Computed values

compound	symmetry	case	method	remark	result
MgHg2Te3	Cmc21	(100) surface, 13.7 Å film	HISS	doubtful: it includes the strain energy of another functional's geometry	surface energy γ 0.13 J m⁻²
GaAl3N3P	Pm	-	hybrid DFT (HSE06)	-	calculated largest gap near EF 1.307 eV; calculated energy of the lowest unoccupied state relative to the highest occupied state 1.307 eV